DFT results

[r2SCAN] HfCuTlS3 (011) surface (Cmcm), outermost layer Cu, subsurface S: surface formation energy = 0.42 J m⁻²
[r2SCAN+U] Mn2O4B (10-1) surface (P21/c), outermost layer Mn2O3B, subsurface O: surface formation energy = 0.85 J m⁻²